At the DFT-PBEsol level, KHS (space group Cmcm) shows an average volume per atom of 21.9 Å3/atom.
At the DFT (r2SCAN) level, v_B× (9-fold site) in TaRuB (space group Pmma) (36-site supercell, all Δμ = 0 relative to the elemental phases) shows an E_form of 1.63 eV.
At the DFT (r2SCAN) level, the (010) RbKSe₅ surface (space group Cm) (8.4 Å thick layer) shows an E_vac − E_CBM of 3.09 eV.
According to PET-OMat-S (machine-learned potential), Pd₂AsTe (space group P2₁/c) has a formation energy of -0.35 eV per atom.